Compound, Symmetry, Case, Functional, Remark, Result
TaFeIr2, "I-4m2, #119", -, vdW-DF-cx+SOC, not the ground state, average DOS within approximately ±0.2 eV of the Fermi level 1.134 states/eV per atom; largest single-site spin moment (m_max) 2.015 μ_B; maximum absolute local orbital moment 0.128 μ_B
PtCu, "Pm-3m, #221", -, DFT-LDA, -, average DOS within approximately ±0.2 eV of the Fermi level 1.226 states/eV per atom; mean magnitude of the group velocity on the Fermi surface 3.062 10⁵ m/s
ordered Hf0.5Ti0.5Ru, "Fm-3m, #225", biaxially strained by -1.2% in the (001) plane, rSCAN, -, average DOS within approximately ±0.2 eV of the Fermi level 0.195 states/eV per atom; mean magnitude of the group velocity on the Fermi surface 5.071 10⁵ m/s
CdYAuGa, "F-43m, #216", -, WC, doubtful, average DOS within approximately ±0.2 eV of the Fermi level 0.352 states/eV per atom; mean magnitude of the group velocity on the Fermi surface 8.196 10⁵ m/s
WCo2Ni, "P4/mmm, #123", -, DFT-LDA, -, average DOS within approximately ±0.2 eV of the Fermi level 0.530 states/eV per atom; mean magnitude of the group velocity on the Fermi surface 2.359 10⁵ m/s
Cr3PtN, Pm-3m, -, TPSS, not the ground state; doubtful, average DOS within approximately ±0.2 eV of the Fermi level 1.454 states/eV per atom
InGa3PSb3, Amm2, on the lattice of InGa3PAs3, DFT (PBEsol), -, average DOS within approximately ±0.2 eV of the Fermi level 0.121 states/eV per atom
γ′-Pt3Al, -, biaxially strained by -3.6% in the (001) plane, HSE06 hybrid DFT, -, "average DOS within approximately ±0.2 eV of the Fermi level 0.539 states/eV per atom; mean magnitude of the group velocity on the Fermi surface 4.531 10⁵ m/s; strain-induced change in total energy 48.73 meV per atom; average in-plane normal stress (+ tensile, − compressive) -16.06 GPa"
Ag2Zn, "I4/mmm, #139", biaxially strained by -1.2% in the (100) plane, DFT (PBEsol), -, average DOS within approximately ±0.2 eV of the Fermi level 0.279 states/eV per atom; mean magnitude of the group velocity on the Fermi surface 11.49 10⁵ m/s
CaCdGe, "P4/nmm, #129", -, r2SCAN meta-GGA, -, average DOS within approximately ±0.2 eV of the Fermi level 0.163 states/eV per atom
Ru2Ni3Ag, "P4/mmm, #123", -, r2SCAN meta-GGA, -, average DOS within approximately ±0.2 eV of the Fermi level 1.211 states/eV per atom; VRH shear modulus G 95.67 GPa; Young's modulus (Voigt–Reuss–Hill average) 250.0 GPa; second-order elastic constant C11 368.9 GPa; second-order elastic constant C12 136.4 GPa; second-order elastic constant C13 167.5 GPa
YRh4P3, "P4/mmm, #123", fixed CaRh4P3 cell, r2SCAN+SOC, -, average DOS within approximately ±0.2 eV of the Fermi level 0.431 states/eV per atom
RuNiCu, "P4mm, #99", -, BEEF-vdW, -, average DOS within approximately ±0.2 eV of the Fermi level 1.251 states/eV per atom; spin polarization around the Fermi energy -8.08 %; largest single-site spin moment (m_max) 0.423 μ_B
HfGeP, P4/nmm, -, HISS, -, average DOS within approximately ±0.2 eV of the Fermi level 0.282 states/eV per atom
Mo2PtRh, "Pmm2, #25", -, r2SCAN meta-GGA, -, average DOS within approximately ±0.2 eV of the Fermi level 0.545 states/eV per atom; mean magnitude of the group velocity on the Fermi surface 5.613 10⁵ m/s; ħω_p (directional average) 6.056 eV; ρ0λ averaged over transport directions 8.524 10⁻¹⁶ Ω m²
Mg5Ni, "P4/mmm, #123", -, r2SCAN meta-GGA, -, average DOS within approximately ±0.2 eV of the Fermi level 0.393 states/eV per atom
rock-salt hafnium(IV) carbide, -, -, r2SCAN+SOC, -, average DOS within approximately ±0.2 eV of the Fermi level 0.124 states/eV per atom; ħω_p (directional average) 3.396 eV; ρ0λ averaged over transport directions 29.76 10⁻¹⁶ Ω m²
SrAg5, "P6/mmm, #191", biaxially strained by -3% in the (11-20) plane, DFT-LDA, -, average DOS within approximately ±0.2 eV of the Fermi level 0.401 states/eV per atom
HfNiTi2Si4, "Pm, #6", -, HSE06 hybrid DFT, -, average DOS within approximately ±0.2 eV of the Fermi level 0.400 states/eV per atom
hcp Ag, P63/mmc, +6.75% shear strain between [0001] and [11-20], mBEEF, -, average DOS within approximately ±0.2 eV of the Fermi level 0.271 states/eV per atom; mean magnitude of the group velocity on the Fermi surface 13.88 10⁵ m/s; strain-induced change in total energy 5.285 meV per atom; shear stress component 1.442 GPa
Y4P3Se, "I4/mmm, #139", -, HSE12s, -, average DOS within approximately ±0.2 eV of the Fermi level 0.183 states/eV per atom
LaCoIrGe2, I-4m2, -, DFT (PBEsol), -, average DOS within approximately ±0.2 eV of the Fermi level 0.544 states/eV per atom; VRH shear modulus G 75.47 GPa; Young's modulus (Voigt–Reuss–Hill average) 190.9 GPa; second-order elastic constant C11 226.6 GPa; second-order elastic constant C12 96.23 GPa; second-order elastic constant C13 98.41 GPa
ordered Sn0.5Ge0.5, "R-3m, #166", biaxially strained by +1% in the (0001) plane, GAM, -, "average DOS within approximately ±0.2 eV of the Fermi level 0.200 states/eV per atom; mean magnitude of the group velocity on the Fermi surface 4.562 10⁵ m/s; strain-induced change in total energy 1.292 meV per atom; average in-plane normal stress (+ tensile, − compressive) 0.734 GPa"
InYSn2, P4/mmm, -, vdW-DF, -, average DOS within approximately ±0.2 eV of the Fermi level 0.475 states/eV per atom
W2AlC, P63/mmc, on the lattice of Ti2AlC, r2SCAN+SOC, -, average DOS within approximately ±0.2 eV of the Fermi level 0.652 states/eV per atom
Ti2Rh2Co3Ni, "Fmmm, #69", -, WC, -, average DOS within approximately ±0.2 eV of the Fermi level 1.133 states/eV per atom
Ti2Ga3N5, "Imm2, #44", fixed Sc2Ga3N5 cell, HSE06 hybrid DFT, -, average DOS within approximately ±0.2 eV of the Fermi level 0.168 states/eV per atom
ordered HgS0.75Se0.25, "I4/mmm, #139", fixed Cd4S3Se cell, LAK, -, average DOS within approximately ±0.2 eV of the Fermi level 0.430 states/eV per atom
Ba2Cu, I4/mmm, on the lattice of Ba2Ag, rev-vdW-DF2, -, average DOS within approximately ±0.2 eV of the Fermi level 1.015 states/eV per atom; mean magnitude of the group velocity on the Fermi surface 3.738 10⁵ m/s
NbV2Zn3, C2/m, -, HISS, -, average DOS within approximately ±0.2 eV of the Fermi level 0.422 states/eV per atom
MgZrIrCo, F-43m, -, DFT-LDA, -, average DOS within approximately ±0.2 eV of the Fermi level 0.345 states/eV per atom; mean magnitude of the group velocity on the Fermi surface 3.459 10⁵ m/s
InGa3NAs3, "Pm, #6", biaxially strained by +3% in the (010) plane, r2SCAN meta-GGA, -, "average DOS within approximately ±0.2 eV of the Fermi level 0.056 states/eV per atom; strain-induced change in total energy 19.94 meV per atom; average in-plane normal stress (+ tensile, − compressive) 4.912 GPa"